Calculated properties

formula; space group; functional; remark; E_form [eV atom⁻¹]
Al8C3Ge3; Cm; DFT (PBEsol); doubtful: it includes the strain energy of another functional's geometry; 0.15